Simulation summary

GGA-PBE run on Co2PdPtCu4 (P4mm, no. 99), biaxially strained by +0.75% in the (001) plane finished: density of states within about 0.2 eV of the Fermi level = 0.752 states/eV per atom, spin polarisation near the Fermi level = -51.54 %, largest spin moment on one atom = 1.789 μB, energy relative to the unstrained cell = 0.615 meV/atom, mean in-plane stress, positive in tension = 1.074 GPa
GGA-PBE run on CoPtFe (I4mm, no. 107) finished: net magnetic moment = 1.62 μB/atom
PBE+D3(BJ) run on NbWSn2S8 (Cm, no. 8), uniaxial strain ∥ [100]: +2% finished: lattice constant a = 12.50 Å, lattice constant b = 6.827 Å, lattice constant c = 6.233 Å, density = 5.156 g/cm³, mean distance to the nearest neighbour = 2.446 Å, shortest distance from W to its first shell of neighbours = 2.365 Å
GGA-PBEsol run on PdCu4Al4Sn (Cm, no. 8) finished: formation energy = -0.29 eV/atom